- InP, uniaxial strain ∥ [001]: -2.25%: PBE0@PBE theoretical E_gap 1.92 eV; vs expt.: unstrained InP (sphalerite, F-43m): band gap 1.35 eV (at Γ)
- beta-LiAl, uniaxial strain ∥ [110]: +1%: PBEsol (remark: doubtful: the k-mesh, or the interpolation on it, may be too coarse) room-temperature resistivity 33.8 μΩ-cm; vs expt.: unstrained LiAl (NaTl type, Fd-3m): resistivity 10 μΩ cm (approximate value)
- Pb2TeSe (No. 123): PBEsol (remark: doubtful: the cell and its end members may not have kept one structure) mixing enthalpy with respect to Fm-3m PbSe and Fm-3m PbTe 32.39 meV atom⁻¹
- β-PdCu, (001) in-plane biaxial strain of +2.4%, no out-of-plane cell relaxation: MEAM (force field) total energy per atom referenced to zero strain 14.42 meV atom⁻¹, average in-plane normal stress (+ tensile, − compressive) 7.110 GPa